Computed values

formula, symmetry, case, theory, θD from elastic constants [K]
Ga3AlNP3, Amm2, -, SevenNet-0 (machine-learned potential), 354.2
Ta-Co compound TaCo, Pnma, -, PBEsol, 327.9
NbZn2In, P4/mmm, on the lattice of NbZn2Al, PBEsol, 446.1
Ba3SnO4 (barium tin oxide), Pmm2, -, PBEsol, 272.1